Simulation summary

B3BaHN4 (Pnma, no. 62) was studied in r2SCAN meta-GGA, where its density equals 3.19 g/cm3, its energy above the lowest-energy combination of other phases equals 27 meV/atom and its E_coh per atom equals 5.84 eV/atom.
Within r2SCAN meta-GGA, orthorhombic Cu4S4Sn is found to have a net magnetic moment μ of 0.00 Bohr magnetons per atom.